Q: What does r²SCAN ΔSCF on r²SCAN+rVV10 geometries give for a surface Hf atom (bonded to 6 O, and to O of the adsorbate; 1.2 Å below the adsorbate-free surface's top heavy atom) beside reacted tBuOH (split into C4H9O (on Hf) and H (on O)) on bare monoclinic HfO2(-111) (coverage 0.76 per nm²) (remark: its lab check passed, but had no case like this; its calibration, in a metal, may not carry over; other products may be lower; less sure for a transition metal in a compound)?
A: The Hf 4f7/2 core ionization energy (relative to the vacuum level of the surface with no adsorbate, calibrated using one experimental peak) is 21.19 eV.